Calculated properties

DFT-HSE06 gives Nb₃Ti₄Mo (#123) (remark: doubtful: it includes the strain energy of another functional's geometry) a formation energy per atom of 0.1 eV/atom.